Simulation summary

Task: estimate the rev-vdW-DF2 result for the reaction CH2C* + O* → CHC* + OH* on Ni(111) (remark: this method missed its lab check).
Answer: reaction barrier referenced to the separately adsorbed reactants 1.41 eV